First-principles data

According to WC, Fe3GaSi2 (space group P4/mmm) has a density of states within about 0.4 eV of the Fermi energy of 0.639 states/eV per atom.

At the DFT (LDA) level, CdZrAg (space group P6<sub>3</sub>/mmc, #194) shows a volume per atom of 18.5 Å³ per atom.

At the RPA@r²SCAN level, GeSiC2 (space group R3m) shows a formation energy of -0.03 eV/atom.

According to hybrid DFT (HSE06), Rb<sub>4</sub>HCl<sub>2</sub>Br (space group P2/m, #10) has a calculated min. direct gap of 4.679 eV.